Calculated properties

When Si on Ga's site next to a vacancy of Ga in zinc-blende GaAs in F-43m (charge 0, spin 1, about C1 symmetry, nucleus: As with 1 Si at 2.36 Å and 2 Ga at 2.46 to 2.48 Å, 3.9 Å from the atom with the most spin) is calculated with PBEsol on HSE06 geometries (remark: the ground state is unsure), the net spin on the atom (in its Voronoi cell) is 0.069 electrons.
When BCl₃ at the α-quartz SiO₂(0001) surface, F density 9.7 per nm² (non-dissociative adsorption, θ = 0.70 nm⁻²) is calculated with r2SCAN+rVV10, the deformation energy of the surface is 0.01 eV, the deformation energy of the adsorbate is 0.00 eV, the interaction energy of the deformed adsorbate and surface is -0.30 eV, the nonlocal dispersion term of the adsorption energy is -0.19 eV, the zero-point energy change on adsorption is 0.01 eV and the highest harmonic wavenumber of the adsorbate is 955 cm-1.
When an In atom (bonded to 6 O; 3.65 Å from the defect) at interstitial H (charge -1; as H on metal; nearest metals Zn at 1.6 Å, Zn at 2.4 Å, Zn at 2.4 Å, Zn at 2.7 Å and Zn at 3.2 Å) in amorphous oxide of In and Zn in the atomic ratio 1:3 is calculated with LAK on r2SCAN geometries (remark: such values missed their lab check, which had only other elements; a learned potential made the glass; usually not the lowest form at this charge; includes a lasting rearrangement of the glass), the quadrupole coupling C_Q of ¹¹⁵In is 184 MHz.
We ran HSE06 on r2SCAN geometries on an In atom (bonded to 5 O; 3.26 Å from the defect) at an O vacancy with one H 2.7 Å away (charge -1; as H on metal; the missing O was bonded to 2 In and 1 Ga; the metals nearest to the vacant site are In at 1.5 Å, Ga at 1.7 Å, In at 2.9 Å, Zn at 3.2 Å and In at 3.3 Å) in amorphous InGaZnO_x (In/Ga/Zn molar ratio 3/1/1) (remark: such values missed their lab check, which had only other elements; a learned potential made the glass; metals trap two of the electrons, and in HSE06 such forms are almost never as stable as charge +1; includes a lasting rearrangement of the glass) and found that its quadrupole coupling C_Q of ¹¹⁵In is -228 MHz.
We ran DD-PBE0 on HSE06 geometries on O on P's site next to Si on Ga's site in zinc-blende GaP in F-43m (charge -1, spin 1/2, about C1 symmetry, nucleus: Ga with 3 P at 2.42 to 2.57 Å and 1 Ga at 2.81 Å, with the most spin) (remark: this charge is never the stable one; the isotropic part lacks core polarization) and found that its isotropic ⁶⁹Ga hyperfine coupling a is 2297 MHz and its axial ⁶⁹Ga hyperfine coupling b (A∥ = a + 2b) is 13.4 MHz.
When CoAl in Pm-3m (in biaxial tension in (111), equal strains in the plane, free along its normal) is calculated with r2SCAN meta-GGA (remark: run without spin, though a magnetic state lies lower at the highest stress), the lowest phonon frequency (over a small supercell's wavevectors without the translations, negative if imaginary, at 16% biaxial strain) is 1.81 THz.
We ran TASK on nitrogen vacancy (V_N) in the vicinity of the Si₃N₄/GaN(11̄00) interface (distance into GaN from interface 2: 0.5 Å, first coordination shell of 3 Ga and 1 Si) (remark: one site in one model; the same calculation in HSE06 missed its lab check) and found that its transition level above valence band of GaN (+1/0) is 1.92 eV and its transition level above valence band of GaN (0/-1) is 2.00 eV.
When substitutional Al on the Sc site paired with substitutional Zr on the Sc site in cubic scandia (charge +1, on the Sc site with 6 O at 2.12 Å and the Sc site with 6 O at 2.08 to 2.16 Å, atom: O with 1 Al at 2.01 Å, 1 Zr at 2.08 Å and 2 Sc at 2.20 Å, 2.0 Å from the defect) is calculated with PBEsol ΔSCF on r2SCAN geometries (remark: such values missed their lab check), the core-level O 1s binding-energy shift (relative to the perfect crystal) is 0.53 eV.
When a surface Mg atom (bonded to 4 O, and to F of the adsorbate; level with the adsorbate-free surface's top heavy atom; one of 3 alike) beside reacted XeF2 (split into Xe (with no bond to the surface) and 2 × F (on Mg)) on bare MgO(100) (coverage 0.71 per nm²) is calculated with HSE06 ΔSCF on r2SCAN+rVV10 geometries (remark: its lab check passed, but had no case like this; other products may be lower), the core-level Mg 2p3/2 binding-energy shift (relative to the substrate's own line) is 1.16 eV.
We ran HSE06 (partly with r2SCAN force constants) + T-matrix and Boltzmann transport on Ta at an interstitial site in diamond cubic silicon in No. 227 (defect charge +2, spin moment 3 μ_B, concentration 1·10²⁰ cm⁻³, neglecting scattering by free electrons and holes) (remark: the same calculation in r2SCAN missed its lab check on dopants that give free carriers; leaves out scattering by the defect's spin or reorientation) and found that its reduction of the lattice thermal conductivity at 300 K is 71 % and its added thermal resistivity at 300 K is 14 m K/kW.
We ran r2SCAN meta-GGA on the 90 O atoms in amorphous In-Ga-Zn oxide (In:Ga:Zn = 2:1:3) (defect-free, quenched sample 6) (remark: such values missed their lab check; a learned potential made the glass) and found that its mean size of the quadrupole coupling C_Q of ¹⁷O (over all) is 3.06 MHz, its mean size of the quadrupole coupling C_Q of ¹⁷O (over the 22 bonded to 3 metals) is 4.63 MHz, its mean size of the quadrupole coupling C_Q of ¹⁷O (over the 65 bonded to 4 metals) is 2.58 MHz and its mean size of the quadrupole coupling C_Q of ¹⁷O (over the 3 bonded to 5 metals) is 1.87 MHz.
When the reaction Mo(N(CH3)2)4* + H* → Mo(N(CH3)2)3* + HN(CH3)2* on Si-terminated tetragonal MoSi2(112) precovered with 4.8 H per nm² (1.65 nm² surface supercell) is calculated with rev-vdW-DF2 (remark: this method missed its lab check on clean surfaces' barriers; the barrier may be too low, as DFT didn't follow the whole path; DFT didn't follow the whole path), the activation barrier from the separately adsorbed reactants is 1.52 eV.
When substitutional Ca on the Ga site paired with a N vacancy in wurtzite gallium(III) nitride (charge +1, spin 1/2, about Cs symmetry, nucleus: Ga with 3 N at 1.88 to 1.89 Å, 3.61 Å from the atom with the most spin) is calculated with r2SCAN on HSE06 geometries (remark: rough, as it's sensitive to the k-mesh; the isotropic part lacks core polarization; in a test radical the isotropic part was over 25% off the all-electron value), the isotropic ⁶⁹Ga hyperfine coupling a is -5.65 MHz and the axial ⁶⁹Ga hyperfine coupling b (A∥ = a + 2b) is 22.0 MHz.
When As on the Si site at the tetragonal MoSi₂(110)/Ru(0001) coincidence interface (one impurity atom per 1.24 nm², near-coincidence match of 7:19 surface cells, in-plane rotation 4.2°, misfit accommodated by straining the ruthenium 1.6% and 1.3%) is calculated with RPBE (remark: not checked against measurements; an idealized interface, with no sites tried inside the Ru), the segregation energy from a substitutional site in bulk MoSi2 (negative if bound) (most stable site) is -0.38 eV.
We ran binary-encounter-Bethe (BEB) theory on Hartree-Fock orbitals with an ωB97M-V threshold on gaseous VCl3(NHtBu) (name: (tert-butylamido)trichlorovanadium) (remark: not checked against measurements; its ionization threshold is unsure) and found that its total electron-impact ionization cross section at 10 eV is 0.0865 Å², its total electron-impact ionization cross section at 12 eV is 0.350 Å², its total electron-impact ionization cross section at 15 eV is 2.44 Å², its total electron-impact ionization cross section at 20 eV is 7.54 Å², its total electron-impact ionization cross section at 30 eV is 15.1 Å² and its total electron-impact ionization cross section at 50 eV is 21.8 Å².
When the gas-phase silylation Ti(N(CH3)2)2Cl2 + Si2H6 → Ti(N(CH3)2)2(SiH3)Cl + SiH3Cl is calculated with transition-state theory with Eckart tunneling on PW6B95-D3(BJ)//ωB97X-D3(BJ) (remark: not checked against measurements), the log10 of the rate constant in cm³ molecule⁻¹ s⁻¹ (100 °C, high-pressure limit) is -37.2, the log10 of the rate constant in cm³ molecule⁻¹ s⁻¹ (200 °C, high-pressure limit) is -32.8, the log10 of the rate constant in cm³ molecule⁻¹ s⁻¹ (300 °C, high-pressure limit) is -29.8 and the log10 of the rate constant in cm³ molecule⁻¹ s⁻¹ (400 °C, high-pressure limit) is -27.7.
We ran r2SCAN meta-GGA on chlorine trapped by the tantalum vacancy in tantalum disilicide (TaSi₂) in No. 180 (Cl coordinated by 5 Si and 1 Ta, vacancy formation energy included, Cl referenced to Cl₂ gas and removed Ta to elemental Ta) (remark: not checked against measurements) and found that its solution energy (without zero-point energy) is 5.89 eV and its solution energy (with zero-point energy) is 5.92 eV.
When the removal of one surface atom as SiCl3(g) on initially bare 4H-SiC(112̄0) after adsorption of 14.9 HCl per nm² (surface unit cell of 1.07 nm²) is calculated with RPBE//r2SCAN+rVV10 (remark: not checked against measurements; a rebuilt layer, which a real surface needn't reach; an upper bound), the removal energy (at the easiest site found, with any ligands taken from the surface) is 1.69 eV.
When an isolated 0.87 nm thick (111) slab of titanium disilicide (TiSi₂) in No. 70 (a the shortest and c the longest lattice parameter, 14-atomic-layer film, Si-terminated top and bottom by a cut 0.28 Å above the next Si layer, H coverage of 4.4 atoms/nm² as an ordered layer on the top face, temperature 300 K, transport direction [11̄0]) is calculated with RPBE on rescaled r2SCAN geometries (remark: not checked against measurements), the ballistic conductance per width (Fermi level shifted by -0.2 eV) is 3.98 G₀/nm, the ballistic conductance per width (Fermi level shifted by -0.1 eV) is 3.91 G₀/nm, the ballistic conductance per width (Fermi level shifted by +0.1 eV) is 3.38 G₀/nm and the ballistic conductance per width (Fermi level shifted by +0.2 eV) is 2.87 G₀/nm.
When an O atom (bonded to 1 In and 3 Zn; 3.47 Å from the defect) (the lower in coupling of 2 such) at an O vacancy with one H 4.2 Å away (charge -1; as H on metal; the missing O was bonded to 2 In and 2 Zn; the metals nearest to the vacant site are In at 1.6 Å, Zn at 2.0 Å, Zn at 2.5 Å, In at 3.1 Å and Zn at 3.3 Å) in amorphous oxide of In and Zn in the atomic ratio 1:2 is calculated with r2SCAN meta-GGA (remark: such values missed their lab check; a learned potential made the glass; it may ionize in a larger cell; metals trap two of the electrons, and in HSE06 such forms are almost never as stable as charge +1), the quadrupole coupling C_Q of ¹⁷O is -2.82 MHz and the field-gradient asymmetry η is 0.25.
We ran r2SCAN+rVV10 on barium-doped Hf₀.₂₅Zr₀.₇₅O₂, antipolar orthorhombic phase (Pbca), 3.12% of cation sites doped, 1.56% of oxygen sites vacant as compensation (zero stress, one Zr₂₄Hf₇BaO₆₃ special quasirandom structure (SQS)) and found that its effective coordination number of O is 3.3 and its mean bond length of O is 2.141 Å.
We ran DD-PBE0 on HSE06 geometries on F on O's site next to La on Al's site in alpha-Al2O3 in R-3c (charge 0, spin 1/2, about C1 symmetry, nucleus: Al with 5 O at 1.81 to 2.03 Å, with the most spin) (remark: this charge is never the stable one; the isotropic part lacks core polarization) and found that its isotropic ²⁷Al hyperfine coupling a is 686 MHz and its axial ²⁷Al hyperfine coupling b (A∥ = a + 2b) is 31.6 MHz.
We ran ωB97M-V//r2SCAN+rVV10 on acetic acid adsorbed on bare zinc-blende ZnS(110) (non-dissociative adsorption, θ = 0.82 nm⁻²) (remark: the same calculation in r2SCAN+rVV10 missed its lab check) and found that its adsorption energy (negative if bound) is -1.08 eV.
We ran binary-encounter-Bethe (BEB) theory on Hartree-Fock orbitals with an ωB97M-V threshold on gaseous RuMe (name: methylruthenium) (remark: not checked against measurements) and found that its electron-impact ionization rate coefficient (Maxwellian electrons, kT = 2 eV) is 9e-16 m³/s, its electron-impact ionization rate coefficient (Maxwellian electrons, kT = 3 eV) is 4.8e-15 m³/s and its electron-impact ionization rate coefficient (Maxwellian electrons, kT = 5 eV) is 2.2e-14 m³/s.
When the gas-phase dissociation La(NEtMe)2(OH)⁻ → La(NEtMe)(OH) + NEtMe⁻ is calculated with ωB97M-V//ωB97X-D3(BJ) (remark: not checked against measurements), the dissociation energy at 0 K is 3.13 eV.
When Mg on In's site next to Mg on In's site in bixbyite In2O3 in Ia-3 (charge -1, spin 1/2, on the In site with 6 O at a mean 2.18 Å and the In site with 6 O at a mean 2.19 Å, about C1 symmetry, nucleus: In with 6 O at 2.12 to 2.27 Å, 2.27 Å from the atom with the most spin) is calculated with r2SCAN on HSE06 geometries (remark: this charge is never the stable one; the isotropic part lacks core polarization), the isotropic ¹¹⁵In hyperfine coupling a is -66.7 MHz and the axial ¹¹⁵In hyperfine coupling b (A∥ = a + 2b) is -2.81 MHz.
We ran RPBE//r2SCAN+rVV10 on initially bare Rh(111), after adsorbing 12.1 F per nm² (0.75 nm² cell) (remark: a rebuilt layer, which a real surface needn't reach; r2SCAN+rVV10 missed its lab check on level shifts; r2SCAN+rVV10's magnetism here may be an artefact) and found that its work function is 6.33 eV and its change in work function from the unmodified surface is 1.34 eV.
When an unsupported (001) nanosheet comprising 6 cationic layers of m-Hf₀.₅Zr₀.₅O₂ (P21/c) (Hf and Zr in alternate planes, 2×1 cell, bare, doped with 2 Gd for Hf and 1 O vacancy per 53 Å² cell, dopants in the second cation layer at the face with the lower vacuum level before doping) is calculated with one-shot HSE06 on r2SCAN+rVV10 orbitals and geometries (remark: not checked against measurements; includes a lasting rearrangement of the host), the solution energy (taking up bixbyite Gd2O3 and giving off monoclinic HfO2) is 0.572 eV per Gd.
We ran ωB97M-V/SMD//B3LYP-D4 on the first intermediate in the aqueous cleavage of the Si-O bond of Si(OSiH3)2(CH3)-OSiH3 (a cluster model of a low-k organosilicate) by water (helped by F⁻) (3 further explicit waters, etchant at 1 mol/L, associative path; at this point: adduct) and found that its Si-O Wiberg bond order (bond to the leaving group) is 0.69, its intrinsic atomic orbital charge on the central Si is 1.76 e and its intrinsic atomic orbital charge on the leaving O is -1.01 e.
We ran r2SCAN meta-GGA on an isolated 0.75 nm thick (100) slab of ruthenium aluminide (RuAl) in No. 221 (5 atomic planes, Al termination on each side, ordered Cl adsorption on the top surface at 5.6 atoms nm⁻², [010] transport at 300 K, from projections onto atom-centered spheres) and found that its share of the ballistic conductance (on the adsorbed Cl) is 1.9 %.
We ran PBEsol on HSE06 geometries on a Si-on-Hf antisite defect paired with an O vacancy in hafnon (hafnium orthosilicate) (charge -1, spin 1/2, about C1 symmetry, nucleus: Si with 3 O at 1.74 to 1.76 Å, part of the defect and with the most spin) (remark: the isotropic part lacks core polarization) and found that its isotropic ²⁹Si hyperfine coupling a is -2270 MHz and its axial ²⁹Si hyperfine coupling b (A∥ = a + 2b) is -43.4 MHz.
We ran r2SCAN+rVV10 on the etch step *TaCl2 + *Cl → TaCl3(g) (the Ta is an adatom, and takes Cl from the terrace) on Cl-covered Ta(110) (4.9 Cl atoms per nm² on the terrace) (surface unit cell of 1.23 nm²) (remark: not checked against measurements; the product is barely a minimum) and found that its reaction energy (to the adsorbed products, before desorption) is 0.39 eV and its desorption energy of the gaseous product is 4.69 eV.